First-principles data

Pt₃Hg (space group Pm3̄m, cubic), (111) face, 9.2 Å film; GGA-PBEsol; density of states N(E) averaged over approximately EF ± 0.2 eV 1.054 states/eV per atom
TaNbN2 (space group Imm2), (100) surface, 8.9 Å film; r2SCAN meta-GGA; density of states N(E) averaged over approximately EF ± 0.2 eV 0.458 states/eV per atom
LaCo₂B₂ (space group I4/mmm, tetragonal); GGA-PBE; density of states N(E) averaged over approximately EF ± 0.2 eV 0.428 states/eV per atom
AlB2, (10-11) film, about 12 Å thick; GGA-PBEsol; density of states N(E) averaged over approximately EF ± 0.2 eV 0.111 states/eV per atom
Ni2In3 (space group P-3m1); DFT-LDA; density of states N(E) averaged over approximately EF ± 0.2 eV 0.337 states/eV per atom
Ta₂ZrN₃ (space group P6̄2m, hexagonal), (101̄0) face, 4.6 Å film; r2SCAN meta-GGA; density of states N(E) averaged over approximately EF ± 0.2 eV 0.350 states/eV per atom
Ta₃Ge₅Si (space group C2, monoclinic), (001) face, 6.8 Å film; GGA-PBE; density of states N(E) averaged over approximately EF ± 0.2 eV 0.679 states/eV per atom
C14 Laves phase TaCo₂, (101̄0) face, 4.1 Å film; r2SCAN+rVV10; density of states N(E) averaged over approximately EF ± 0.2 eV 1.071 states/eV per atom; near-EF spin polarization -18.34 %; largest local spin magnetic moment μ_spin 1.710 μ_B
NbPS (space group Immm, orthorhombic); GGA-PBE; density of states N(E) averaged over approximately EF ± 0.2 eV 0.588 states/eV per atom
RhPd2, (0001) film, about 14 Å thick ({111} on the underlying cubic axes); GGA-PBE; density of states N(E) averaged over approximately EF ± 0.2 eV 2.139 states/eV per atom
MoMn (space group Cmmm), (010) surface, 8.5 Å film; GGA-PBEsol; density of states N(E) averaged over approximately EF ± 0.2 eV 1.116 states/eV per atom; near-EF spin polarization 24.64 %; largest local spin magnetic moment μ_spin 2.211 μ_B
CrSn₂ (space group P6₄22, hexagonal), (0001) face, 7.4 Å film; GGA-PBEsol; density of states N(E) averaged over approximately EF ± 0.2 eV 0.745 states/eV per atom; near-EF spin polarization -2.72 %; largest local spin magnetic moment μ_spin 3.278 μ_B
Fe₂B (space group I4/mcm, tetragonal), (101) face, 4.8 Å film; GGA-PBE; density of states N(E) averaged over approximately EF ± 0.2 eV 0.783 states/eV per atom; near-EF spin polarization -35.30 %; largest local spin magnetic moment μ_spin 2.647 μ_B
ZrTiSiGe (space group P2₁/m, monoclinic); GGA-PBE; density of states N(E) averaged over approximately EF ± 0.2 eV 0.358 states/eV per atom
tetragonal WSi2 (space group I4/mmm), (001) surface, 3.9 Å film; DFT-LDA; density of states N(E) averaged over approximately EF ± 0.2 eV 1.050 states/eV per atom
ZrTiSi₄ (space group Amm2, orthorhombic), (010) face, 5.4 Å film; GGA-PBE; density of states N(E) averaged over approximately EF ± 0.2 eV 0.828 states/eV per atom
CuZn (space group R-3m), (10-10) surface, 5.3 Å film; GGA-PBEsol (remark: doubtful); density of states N(E) averaged over approximately EF ± 0.2 eV 0.353 states/eV per atom
CrB-type ZrSi, (010) face, 19.8 Å film; GGA-PBEsol; density of states N(E) averaged over approximately EF ± 0.2 eV 0.596 states/eV per atom
LaAu (space group Cmcm), (010) surface, 5.7 Å film; r2SCAN meta-GGA; density of states N(E) averaged over approximately EF ± 0.2 eV 1.160 states/eV per atom
Ni2SSe (space group P-6m2), (11-20) surface, 3.6 Å film; GGA-PBE; density of states N(E) averaged over approximately EF ± 0.2 eV 1.094 states/eV per atom
Ti₂HfCN₂ (space group Imm2, orthorhombic), (010) face, 8.7 Å film; DFT-LDA; density of states N(E) averaged over approximately EF ± 0.2 eV 0.296 states/eV per atom
TeSe (space group P4/mmm, tetragonal), (001) face, 9.4 Å film; GGA-PBEsol; density of states N(E) averaged over approximately EF ± 0.2 eV 0.562 states/eV per atom
CaPd2Si2 (space group I4/mmm); PBE+D2; density of states N(E) averaged over approximately EF ± 0.2 eV 0.517 states/eV per atom
CoNiSi₂ (space group P2₁, monoclinic), (001) face, 17.9 Å film; r2SCAN meta-GGA; density of states N(E) averaged over approximately EF ± 0.2 eV 0.440 states/eV per atom